With scalar-relativistic r2SCAN, we obtain for a pair of neutral Br and Lu atoms in vacuum (state: lowest found, energy reference: free atoms) (remark: not checked against measurements) a V(r = 1.4 Å) of 36.17 eV, a V(r = 1.5 Å) of 22.82 eV, a V(r = 1.6 Å) of 13.70 eV, a V(r = 1.8 Å) of 3.051 eV, a V(r = 2 Å) of -1.969 eV and a V(r = 2.2 Å) of -4.154 eV.

Calculations on a top Hf atom (originally bonded to 6 F) carrying 2 NH3 on HfF₄(100) facet (surface unit cell of 1.52 nm²) with r2SCAN+rVV10 yield a QTAIM charge of the Hf atom of 2.87 e, a total Bader charge of the ligands of 0.26 e, an outward shift of the Hf atom of 0.19 Å, a length of the shortest bond between Hf and a surface atom of 2.09 Å and a number of bonds anchoring the hafnium atom to the surface that remain of 5.

With transition-state theory on optB88-vdW//r2SCAN+rVV10, we obtain for the reaction O-H* + RuO4 → O-RuO3(OH)* on methylated amorphous SiO2 (a model of SiOCH), with 2.8 Si-CH3 and 1.4 OH per nm² (1.45 nm² cell, gas at 10 Pa) (remark: r2SCAN+rVV10 missed its lab check on sticking probabilities; a lower, reacted state exists; one patch of a glass that a learned potential made; the slab may have a lower form; with estimated vibrations) a log10 of the first-order rate constant for reaction of the adsorbed species, in s⁻¹, at 250 °C of -0.8.

With transition-state theory on optB88-vdW//r2SCAN+rVV10, we obtain for the reaction Hf(NMe2)4 → C8H23HfN4* + H* (by C-H scission; Hf(NMe2)4 = tetrakis(dimethylamido)hafnium) at a full inhibitor layer of 2,2,6,6-tetramethyl-3,5-heptanedione (enol) (bound by Hthd → C11H19O2* + ½ H2; 1.3 per nm²), less one molecule per cell, on clean Cu(111) (10 Pa gas pressure, 1.48 nm² cell) (remark: not checked against measurements; with estimated vibrations) an Arrhenius activation energy Ea with the adsorbed state as initial state, T = 250 °C of 0.97 eV, a log10 of the first-order rate constant for reaction of the adsorbed species, in s⁻¹, at 250 °C of 3.8, a log10 kr (reverse reaction, kr in s⁻¹) at 250 °C of 9.2 and a lg of the reactive collision probability at the surface at 250 °C of -2.5.

With r2SCAN-D4//ωB97X-D3(BJ), we obtain for the polar dissociation of an isolated AsH₃ molecule to AsH₂⁺ and H⁻ by electron impact (remark: not checked against measurements) a thermochemical threshold at 0 K of 12.05 eV.

Calculations on an In atom (neighbours O at 2.16, 2.17, 2.20, 2.20, 2.21 and 2.35 Å; nearest metal Ga at 3.01 Å; 4.17 Å from the defect) at an O vacancy (charge +1; the missing O was bonded to 1 In and 3 Zn; nearest metals Zn at 1.7 Å, Zn at 1.9 Å, In at 2.1 Å, Zn at 2.5 Å and Ga at 3.6 Å) in amorphous InGaZnO_x (In/Ga/Zn molar ratio 1/1/4) with LAK on r2SCAN geometries (remark: not checked against measurements; a learned potential made the glass; it may ionize in a larger cell; the isotropic part lacks core polarization; this form is never the stable one in HSE06) yield an isotropic ¹¹⁵In HFCC of 18.1 MHz, a weakest principal hyperfine coupling to the indium-115 nucleus of 17.8 MHz, a second-strongest principal hyperfine coupling to the indium-115 nucleus of 17.9 MHz and a ¹¹⁵In hyperfine coupling tensor principal component (largest in magnitude) of 18.5 MHz.

With DFT-r2SCAN, we obtain for L12 Pt₃Sn [Pm3̄m, No. 221] (r²SCAN geometry) (remark: the lattice has imaginary phonons at 295 K in one or more functionals) a Fermi velocity averaged over the Fermi surface of 3.61 ×10⁵ m/s.

Calculations on a free-standing (001) film of 6 cation layers cut from antipolar orthorhombic (Pbca) Hf0.5Zr0.5O2 (indexed on a 10.0 × 5.2 × 5.1 Å cell, Hf and Zr in alternate planes, with 5 H2O taken up on each face per 53 Å² cell) with r2SCAN+rVV10 (remark: not checked against measurements) yield an avg. bond length of surface O (CN = 3) of 2.10 Å, an average Bader charge of 3-fold coordinated surface O of -1.32 e, a mean surface M–(μ_1-OH) distance of 2.11 Å, an average Bader charge of surface OH bonded to 1 cation of -0.69 e, a mean d(M–OH) for surface OH bonded to 2 cations of 2.15 Å and an average Bader charge of surface OH bonded to 2 cations of -0.68 e.

With CCSD(T)//ωB97X-D3(BJ), we obtain for gaseous SiFBrI (name: bromofluoroiodosilyl radical) (remark: not checked against measurements) a vertical ionization energy of 8.72 eV, an E(neutral) − E(anion) with both at the neutral equilibrium geometry of 2.08 eV, an adiabatic electron affinity Eea of 3.05 eV and a vertical detachment energy of the anion of 3.68 eV.

Calculations on wz-Al₀.₆₇Sc₀.₃₃N:Zn,Hf with 8.33% Zn and 8.33% Hf as percentages of all cation sites (zero stress, one Al₂₄Sc₁₆Hf₄Zn₄N₄₈ special quasirandom structure (SQS), single-domain) with DFT-PBEsol (remark: the same calculation in r2SCAN+rVV10 missed its lab check; uncertain, as one strain is very soft; functionals disagree widely) yield a piezoelectric strain constant d33 of 93.7 pm/V.

With rev-vdW-DF2 with spin-orbit coupling, we obtain for monolayer GaSe-type AlS on a polar monolayer of CuInP2S6 (√3×√3 on 1×1 cells, rotated by 30°, the polar layer strained to fit, the polar layer's dipole towards GaSe-type AlS, which lies on its side with the Cu) (remark: not checked against measurements) a conduction band offset (GaSe-type AlS's edge minus the polar layer's) of 0.124 eV and a conduction band edge of GaSe-type AlS relative to the vacuum below the polar layer of -4.805 eV.

With DFT (LDA), we obtain for wurtzite ZnO with Sr on 33.3% of the cation sites (stress-free, one quasi-random Zn32Sr16O48 cell, single domain) (remark: the same calculation in r2SCAN+rVV10 missed its lab check; uncertain, as one strain is very soft; linear only in small strains) a piezoelectric strain constant d33 of 43.4 pm/V, a piezoelectric strain constant d31 of -24.6 pm/V and a piezoelectric strain constant d15 of -36.0 pm/V.

Calculations on the gas-phase reaction TaCl4(OEt) → TaHCl4 + MeCHO with transition-state theory on ωB97M(2)//PBE0-D3(BJ) (remark: not checked against measurements; the saddle lies below the separated products) yield a log10 k_uni (s⁻¹) in the high-pressure limit at 200 °C of -7.2, a log10 k_uni (s⁻¹) in the high-pressure limit at 300 °C of -3.6 and a log10 k_uni (s⁻¹) in the high-pressure limit at 400 °C of -1.1.

Calculations on the reaction Hf(C2H5)* + F* + Zn(C2H5)2(g) → Hf(C2H5)2* + ZnF(C2H5)(g) at a top Hf atom (originally bonded to 5 F and 1 O) on amorphous HfO₂ film surface carrying 6.7 fluorine atoms per nm² (surface unit cell of 1.19 nm²) with ωB97M-V//r2SCAN+rVV10 (remark: not checked against measurements; a state may be metastable; one patch of a glass that a learned potential made; the surface is metastable, as it has a lower form) yield a reaction energy of the ligand's uptake of 1.38 eV.

With DFT-HSE06, we obtain for wz-GaN:Zn,Mo with 12.5% Zn and 4.17% Mo as percentages of all cation sites (σ = 0, single SQS configuration, Ga₄₀Zn₆Mo₂N₄₈) (remark: not checked against measurements) a unit-cell parameter a of 3.210 Å and a c of 5.201 Å.

Calculations on H at an interstitial site (Hᵢ) in monoclinic gallia (energetically preferred configuration in each charge state) with DD-r2SCAN (remark: not checked against measurements) yield a lowest eigenvalue of the elastic dipole tensor in charge state +1, with the Fermi level at the VBM (positive for lattice expansion) of 2.1 eV, an elastic dipole tensor, middle principal component, q = +1, EF at VBM, positive if the defect expands the lattice of 3.1 eV and a largest principal value of the elastic dipole tensor in charge state +1 with the Fermi level at the VBM (positive for lattice expansion) of 4.8 eV.